Compound	Symmetry	Case	Functional	Energy relative to the unstrained cell [meV/atom]	Mean in-plane stress, positive in tension [GPa]
ordered Si0.5Ge0.5	No. 156	+3% biaxial strain in the (0001) plane	DFT (r2SCAN)	23.74	5.618